Calculated properties

PBE+D3(BJ) predicts that the neutral tellurium vacancy (site 2 of 6) in Bi5SbTe9 (Cm, #8) (supercell size: 30 atoms, reference: pure elements) has a formation energy E_f of 2.0 eV.
PBE gives a neutral oxygen interstitial in MoSi2-type CuHf2 (Cu-rich limit, 27-atom supercell) (remark: doubtful: it includes the strain energy of another functional's geometry) a formation energy E_f of -3.7 eV.
PBEsol predicts that the neutral tellurium vacancy in Zr3Te2S (R32, #155) (supercell size: 24 atoms, reference: pure elements) (remark: doubtful: it includes the strain energy of another functional's geometry) has a formation energy E_f of 4.2 eV.
r²SCAN predicts that a neutral H interstitial in NbCrN (P4/nmm) (24-atom cell, from the pure elements) (remark: doubtful: it includes the strain energy of another functional's geometry) has a formation energy E_f of 0.4 eV.
PBE predicts that a neutral Al-on-Sb antisite (site 2 of 2) in Al2Ga2AsPSb2 (Pm) (32-atom cell, from the pure elements) has a formation energy E_f of 1.7 eV.
PBEsol predicts that neutral antisite copper on the phosphorus sublattice in CuSrP (P63/mmc, #194) (supercell size: 24 atoms, reference: pure elements) has a formation energy E_f of 3.2 eV.
LDA predicts that a neutral S-on-Sb antisite (next to 2 S and 4 Te) in Sb4S3Te3 (P1) (40-atom cell, from the pure elements) (remark: doubtful: it includes the strain energy of another functional's geometry) has a formation energy E_f of 1.2 eV.
r²SCAN gives a neutral S-on-Se antisite in HfSSe (P3m1) (under +1% of biaxial strain in the (0001) plane, 27-atom cell, from the pure elements) (remark: doubtful: it includes the strain energy of another functional's geometry) a formation energy E_f of -0.5 eV.
PET-OMat-S+D3(BJ) (machine-learned potential) predicts that the neutral tellurium vacancy (site 2 of 6) in Bi5SbTe6 (P3m1, #156) (supercell size: 36 atoms, reference: pure elements) has a formation energy E_f of 1.5 eV.
r²SCAN+rVV10 predicts that the neutral sulfur vacancy (next to 1 Ge and 2 Sn) in SnGeSSe (Pm, #6) (supercell size: 32 atoms, reference: pure elements) has a formation energy E_f of 2.6 eV.
PBEsol gives neutral antisite lithium on the mercury sublattice in PbHgNa2Li4 (P4/mmm, #123) (supercell size: 32 atoms, reference: pure elements) a formation energy E_f of 1.0 eV.
PBE predicts that the neutral selenium vacancy in cubic PdSe2 (Se-rich limit, 24-atom supercell) has a formation energy E_f of 1.0 eV.